Computed values

When K3O13Si2Ta3 (P-62m, no. 189) is calculated with r²SCAN, the SOC-corrected cohesive energy is 6.37 eV atom⁻¹. We ran r²SCAN on Ag3AuSc (Cm, no. 8) and found that its real relative permittivity (n² − k²) at 633 nm is -5.6 and its absorptive part ε_2 of the complex permittivity for 633 nm light is 21.